[DFT-PBEsol] monoclinic Mg3CdSn2O8 [C2/m], aluminum substitutional on tin, 1 in 4: net μ_spin per cell = 0.963 Bohr magnetons, max. atomic spin moment m_s = 0.182 Bohr magnetons